DFT results

- Sc3AlSi2 (space group No. 63): r²SCAN, Reuss's bound at 300 K Reuss bulk modulus at 300 K by r2SCAN 90.9 GPa
- MnBr4 (space group C2/c): r²SCAN+U+rVV10 volume 27.4 Å³ per atom
- C15 LaOs2 (space group Fd-3m): r²SCAN energy of formation -0.03 eV per atom
- Te2Se (space group No. 186): HSE06 calculated least direct gap 0.85 eV
- Ba2Ag3In (space group No. 8): r²SCAN shear modulus 12 GPa, Young's modulus 33 GPa
- wolframite-type NiWO4: r²SCAN+U calculated Kane energy of the transition across the least direct gap 0.17 eV, calculated height of the onset of absorption above the band gap 0.19 eV, birefringence at 589 nm 0.167, refractive index at 589 nm 2.52
- Y2IrGa (space group P21/m): phonons alone in r²SCAN, at 300 K mean free path of electrons at 300 K in r2SCAN 2.7 nm
- Pd2SeS (space group No. 77): r²SCAN+rVV10 bulk modulus 118 GPa
- MgAl6O10 (space group No. 8): r²SCAN electronic permittivity by r2SCAN 2.95
- Mn2AlCr3S8 (space group No. 166): r²SCAN net moment 0.00 μB per atom
- Ag3SnTe3 (space group No. 148): r²SCAN density 5.90 g/cm³, energy above competing phases 80 meV/atom, cohesive energy 2.74 eV/atom
- Rb2S2 (space group No. 189): a photodiode's simulation (drift-diffusion, with HSE06's gap and AMSET on r²SCAN's bands) photodiode bandwidth 1.96 GHz, bandwidth-efficiency product 1.96 GHz, saturation current density 116.8 A/cm², quantum efficiency at 266 nm 100 %
- BaAgBiSe3 (space group No. 63): r²SCAN+rVV10 density 6.96 g/cm³, energy above competing phases -1 meV/atom, cohesive energy 3.72 eV/atom
- tetragonal Pt3Al (space group No. 127): r²SCAN bulk modulus 242 GPa
- Sr6Nb2O11 (space group No. 1): G₀W₀@r²SCAN, with spin-orbit coupling where it matters, at 300 K density-of-states mass of the electrons by G0W0 1.02 mₑ
- BaAl2O(BO3)2 (space group No. 155): HSE06 static permittivity 5.7
- GdFeO3-type SrRuO3(1 2 1) surface: r²SCAN surface energy 1.39 J/m²
- Ca3MoO6 (space group No. 14): HSE06 volume 12.8 Å³ per atom
- LaNb8O14 (space group No. 55): r²SCAN shear modulus 106 GPa, Young's modulus 271 GPa
- Mn5Ga(0 4 1) surface (space group No. 65): r²SCAN surface energy 1.71 J/m²
- MgZn3S4(1 1 0) surface (space group No. 215): r²SCAN surface energy 0.58 J/m²
- RaRhP (space group No. 198): r²SCAN root-mean-square Fermi velocity 4.12 10⁵ m/s, plasma frequency along a 2.26 eV, plasma frequency along b 2.26 eV, plasma frequency along c 2.26 eV
- ZnGa4As4S (space group No. 160): DD-RSH-CAM with spin-orbit coupling calculated band gap 1.50 eV
- wurtzite MgTe (space group P63mc), temperature: 300: r²SCAN lattice thermal conductivity along c at 300 K by the Boltzmann equation in r2SCAN 18.45 W/(m K)
- Sc2SbP (space group No. 194): r²SCAN, with independent particles film's extinction coefficient k at 365 nm 2.34, film's refractive index n at 365 nm 2.40
- Sr3Ga2O6 (space group No. 64): r²SCAN electronic permittivity 3.39, lowest optical vibration at Γ -148 cm⁻¹, highest vibration at Γ, with the longitudinal shift 804 cm⁻¹
- MgHgTe2 (space group No. 160): r²SCAN+rVV10 calculated Kane energy of the transition across the least direct gap 7.72 eV
- Sr2Cu5Al5 (space group No. 65), spin-orbit: if heavy: r²SCAN resistivity at 300 K of a square wire 8 nm wide in r2SCAN, with any correction for spin-orbit coupling 24.7 μΩ cm
- Mg30CdZnO32 (space group No. 123): r²SCANh, of the electrons alone, at long wavelengths birefringence 0.000, refractive index 1.739
- Gd3FeO6 (space group No. 36): HSE06, on the structure from r²SCAN, of the electrons alone, at long wavelengths birefringence 0.045, refractive index 2.017
- orthorhombic Y2TiO5 (space group No. 62): HSE06 lattice thermal conductivity in its best direction at 300 K by the Boltzmann equation in HSE06 9.78 W/(m K)
- LaCoN3 (space group No. 100), no spin: r²SCAN density 6.65 g/cm³, cohesive energy 5.06 eV/atom, states at Fermi level 0.38 per eV per atom